DFT results

With r²SCAN ΔSCF on r²SCAN+rVV10 geometries, we obtain for a Cl atom (bonded to Hf, and to Hf of the surface) of intact adsorbed HfCp2Cl2 on hydroxylated monoclinic HfO2 (-111) facet with 2.3 terminal OH and 2.3 μ-OH groups per nm² (adsorbed at a surface density of 0.76 × 10¹⁴ per cm²) (remark: its lab check passed, but had no case like this) a core-level Cl 2p3/2 binding energy (from the vacuum level of the adsorbate-free surface, calibrated to one measured line) of 203.42 eV.